Computed values

Q: What does PBE give for the (001) surface plane of fcc Cu (21.7-Å-thick slab)?
A: The mean distance to the closest neighbouring atom is 2.563 angstrom, the z_max − z_min of the slab's atomic positions is 19.94 angstrom and the minimum distance between any two atoms is 2.537 angstrom.

Task: estimate the PBEsol result for the (0001) surface of Fe2O3 in R-3c (6.6 Å film).
Answer: mean distance to the closest neighbouring atom 1.837 angstrom, z_max − z_min of the slab's atomic positions 5.162 angstrom and minimum distance between any two atoms 1.802 angstrom

Q: What does r2SCAN give for the (010) surface plane of thortveitite-type Mn2V2O7 (12.8-Å-thick slab)?
A: The mean distance to the closest neighbouring atom is 1.776 angstrom, the z_max − z_min of the slab's atomic positions is 11.73 angstrom and the minimum distance between any two atoms is 1.697 angstrom.

Q: What does r2SCAN give for an ultrathin sheet of ordered ZrSe0.25S1.75?
A: The mean distance to the closest neighbouring atom is 2.576 angstrom, the thickness between the outermost atoms is 3.058 angstrom, the cell length a is 7.411 angstrom and the average distance between Zr and its 6 nearest neighbours is 2.586 angstrom.